Calculations on Ta in an interstitial position in 4H-SiC in P63mc (4H polytype, charge state 0, S = 1/2, approximately C_3v symmetry) with hybrid DFT (HSE06) yield a combined contribution of all carbon atoms to the net spin magnetisation of 0.30 electrons, a combined contribution of all silicon atoms to the net spin magnetisation of 0.32 electrons and a combined contribution of all tantalum atoms to the net spin magnetisation of 0.38 electrons.